DFT results

With TASK on r2SCAN geometries, we obtain for InAs (space group F-43m) doped with 5.6×10²⁰ cm⁻³ Mn occupying 3.12% of the In sublattice (periodically repeated neutral impurity, at the pure host's r2SCAN+rVV10 lattice constants, SOC not included) (remark: not checked against measurements) a Fermi level depth below the valence band maximum (undoped host, rigid-band approximation, same hole concentration) of 0.188 eV and a density of states at E_F with the host bands unperturbed and E_F shifted to give the same hole concentration of 4.5e+21 per eV per cm³.

With LAK on r2SCAN geometries, we obtain for InSb (F-43m) with Cd on 1.56% of the In sites (2.3×10²⁰ cm⁻³) (periodic array of neutral dopants, at the undoped r2SCAN+rVV10 lattice, no spin-orbit coupling) (remark: not checked against measurements) a distance of E_F below the VB edge (undoped host, equal number of holes, jellium countercharge) of 0.126 eV.

With r²SCAN, we obtain for BP:C (F-43m, [C] = 2.7×10²¹ cm⁻³, 6.25% of the P sublattice) (neutral dopants in a periodic supercell, undoped r2SCAN lattice parameters, without SOC) (remark: not checked against measurements) a penetration of the Fermi level into the valence band of 0.549 eV and an E_C − E_F of 1.969 eV.

With HSE06 on r2SCAN geometries, we obtain for boron-doped 3C-SiC (F-43m) with [B_Si] = 7.6×10²⁰ cm⁻³ (1.56% of that sublattice) (neutral dopants in a periodic supercell, undoped r2SCAN lattice parameters, without SOC) (remark: not checked against measurements) a penetration of the Fermi level into the valence band of 0.111 eV and an E_C − E_F of 2.274 eV.

With HSE06 on r2SCAN geometries, we obtain for AlAs (F-43m) with Si on 6.25% of the As sites (1.4×10²¹ cm⁻³) (periodic array of neutral dopants, at the undoped r2SCAN lattice, no spin-orbit coupling) (remark: not checked against measurements) a distance of E_F below the VB edge (undoped host, equal number of holes, jellium countercharge) of 0.241 eV.

Calculations on CdTe (F-43m) with N on 6.25% of the Te sites (9.0×10²⁰ cm⁻³) (periodic array of neutral dopants, at the undoped r2SCAN+rVV10 lattice, no spin-orbit coupling) with HSE06 on r2SCAN geometries (remark: not checked against measurements) yield a penetration of the Fermi level into the valence band of 0.182 eV and an E_C − E_F of 1.372 eV.

Calculations on BAs:Zn (F-43m, [Zn] = 1.1×10²¹ cm⁻³, 3.12% of the B sublattice) (neutral dopants in a periodic supercell, undoped r2SCAN lattice parameters, without SOC) with HSE06 on r2SCAN geometries (remark: not checked against measurements) yield a penetration of the Fermi level into the valence band of 0.352 eV and an E_C − E_F of 1.973 eV.

Calculations on 2H-MoTe2:As (P63/mmc, [As] = 4.1×10²⁰ cm⁻³, 1.56% of Te sites) (layered bulk, periodic dopants (q = 0), undoped r2SCAN+rVV10 cell, w/o SOC) with TASK on r2SCAN+rVV10 geometries (remark: not checked against measurements; the sampled k-points may miss some valleys) yield a distance of E_F below the VB edge (undoped host, equal number of holes, jellium countercharge) of 0.114 eV.

Calculations on SiGe (space group F-43m) doped with 7.3×10²⁰ cm⁻³ Be occupying 3.12% of the Ge sublattice (atomically ordered alloy, neutral dopants on a regular lattice, r2SCAN cell of the dopant-free crystal, SOC off) with TASK on r2SCAN geometries (remark: not checked against measurements) yield a distance of E_F below the VB edge (undoped host, equal number of holes, jellium countercharge) of 0.498 eV.

Calculations on SiGe:Be (F-43m, [Be] = 1.5×10²¹ cm⁻³, 6.25% of the Si sublattice) (atomically ordered alloy, neutral dopants on a regular lattice, r2SCAN cell of the dopant-free crystal, SOC off) with TASK on r2SCAN geometries (remark: not checked against measurements) yield a distance of E_F below the VB edge (undoped host, equal number of holes, jellium countercharge) of 0.739 eV.

Calculations on GaSb (F-43m) with Zn on 3.12% of the Ga sites (5.5×10²⁰ cm⁻³) (periodic array of neutral dopants, at the undoped r2SCAN+rVV10 lattice, no spin-orbit coupling) with LAK on r2SCAN geometries (remark: not checked against measurements) yield a distance of E_F below the VB edge (undoped host, equal number of holes, jellium countercharge) of 0.254 eV.

With LAK on r2SCAN geometries, we obtain for the P-4m2 phase of Si3Ge with indium substituted for 3.12% of its germanium atoms (3.8×10²⁰ dopants per cm³) (atomically ordered alloy, neutral dopants on a regular lattice, r2SCAN cell of the dopant-free crystal, SOC off) (remark: not checked against measurements) a distance of E_F below the VB edge (undoped host, equal number of holes, jellium countercharge) of 0.182 eV.

With LAK on r2SCAN geometries, we obtain for AlSb (space group F-43m) doped with 2.7×10²⁰ cm⁻³ Ge occupying 1.56% of the Sb sublattice (periodically repeated neutral impurity, at the pure host's r2SCAN+rVV10 lattice constants, SOC not included) (remark: not checked against measurements) a penetration of the Fermi level into the valence band of 0.113 eV and an E_C − E_F of 1.735 eV.

With r²SCAN, we obtain for SiGe (space group F-43m) doped with 3.7×10²⁰ cm⁻³ Tl occupying 1.56% of the Si sublattice (atomically ordered alloy, neutral dopants on a regular lattice, r2SCAN cell of the dopant-free crystal, SOC off) (remark: not checked against measurements) a distance of E_F below the VB edge (undoped host, equal number of holes, jellium countercharge) of 0.190 eV.